When Ba2LaFe3O7 in Fmmm is calculated with r2SCAN, the theoretical gap between filled and empty bands at the mesh's k-points, which can be wider than the band gap (0 if under 0.1 eV) is 0.11 eV.
When triclinic potassium nickel zirconium fluoride (KNiZr2F11) in No. 2 is calculated with PBE+U, the theoretical gap between filled and empty bands at the mesh's k-points, which can be wider than the band gap (0 if under 0.1 eV) is 5.82 eV.
When CuCr2F7 in C2/c is calculated with PBE+U, the theoretical gap between filled and empty bands at the mesh's k-points, which can be wider than the band gap (0 if under 0.1 eV) is 0.93 eV.
When Sr2FeWO6 in P21/c is calculated with PBE+U, the theoretical gap between filled and empty bands at the mesh's k-points, which can be wider than the band gap (0 if under 0.1 eV) is 2.42 eV.
We ran r2SCAN on orthorhombic La2Mn2SiO7 in No. 18 and found that its theoretical gap between filled and empty bands at the mesh's k-points, which can be wider than the band gap (0 if under 0.1 eV) is 2.74 eV.
We ran r2SCAN on monoclinic lithium manganese gallium oxide (Li2MnGaO4) in No. 5 and found that its theoretical gap between filled and empty bands at the mesh's k-points, which can be wider than the band gap (0 if under 0.1 eV) is 1.25 eV.
We ran r2SCAN on orthorhombic Ag2NiGe2O6 in No. 43 and found that its theoretical gap between filled and empty bands at the mesh's k-points, which can be wider than the band gap (0 if under 0.1 eV) is 0.75 eV.
We ran r2SCAN on suzukiite (BaVSi2O7) and found that its theoretical gap between filled and empty bands at the mesh's k-points, which can be wider than the band gap (0 if under 0.1 eV) is 1.86 eV.
We ran PBE+U on NaCoFeF6 in P42nm and found that its theoretical gap between filled and empty bands at the mesh's k-points, which can be wider than the band gap (0 if under 0.1 eV) is 2.60 eV.
We ran PBE on monoclinic chromium platinum phosphide (Cr2PtP) in No. 5 and found that its theoretical gap between filled and empty bands at the mesh's k-points, which can be wider than the band gap (0 if under 0.1 eV) is 0.00 eV.
We ran PBE on hexagonal intermetallic Mg2Co2Cd3 in No. 194 and found that its theoretical gap between filled and empty bands at the mesh's k-points, which can be wider than the band gap (0 if under 0.1 eV) is 0.00 eV.
We ran r2SCAN on cubic cadmium cobalt chromium oxide (CdCoCr4O8) in No. 216 and found that its theoretical gap between filled and empty bands at the mesh's k-points, which can be wider than the band gap (0 if under 0.1 eV) is 1.57 eV.
When tetragonal strontium samarium iron oxide (Sr2SmFe3O8) in No. 123 is calculated with r2SCAN (remark: 4f levels left out), the theoretical gap between filled and empty bands at the mesh's k-points, which can be wider than the band gap (0 if under 0.1 eV) is 1.00 eV.
We ran r2SCAN on tetragonal potassium barium vanadium oxide (K2BaV4O12) in No. 82 and found that its theoretical gap between filled and empty bands at the mesh's k-points, which can be wider than the band gap (0 if under 0.1 eV) is 3.34 eV.
We ran r2SCAN on tetragonal lithium barium vanadium oxide (Li2Ba3V4O13) in No. 139 and found that its theoretical gap between filled and empty bands at the mesh's k-points, which can be wider than the band gap (0 if under 0.1 eV) is 0.00 eV.
When tetragonal intermetallic Dy4Ni3Bi8 in No. 115 is calculated with PBE (remark: 4f levels left out), the theoretical gap between filled and empty bands at the mesh's k-points, which can be wider than the band gap (0 if under 0.1 eV) is 0.00 eV.